First-principles data

crystal; space group; case; functional; remark; substitution energy [eV]
Mg2PtO4; Imma; Ag(Mg) (4-fold site), 1 in 8; PBE; doubtful: it includes the strain energy of another functional's geometry; 5.72
ordered Ge0.125Si0.875; R3m; B(Si) (site 6 of 7), 1 in 28; LDA; doubtful: it includes the strain energy of another functional's geometry; 0.84
W3MoS8; Pmm2; Br substituting for S (site 2 of 4), 1 in 16; r2SCAN+rVV10; doubtful: it includes the strain energy of another functional's geometry; 1.99
ordered GaAs0.75P0.25; P-43m; Te(P), 1 in 4; MACE-MPA-0+D3(BJ) (machine-learned potential); -; 0.28
A15 Nb3Pt; Pm-3n; Ta(Nb), 1 in 24; PBE; doubtful: it includes the strain energy of another functional's geometry; -0.07
ordered LaGa0.5Al0.5O3; R-3; Ge(Ga), 1 in 4; PBE; -; 2.70
Hf3NbN4; Pm-3m; O(N) (next to 6 Hf), 1 in 16; PBEsol; -; -0.98
SnSSe; P3m1; Sb(Se), under -1.2% of biaxial strain in the (0001) plane, 1 in 9; r2SCAN; doubtful: it includes the strain energy of another functional's geometry; 2.13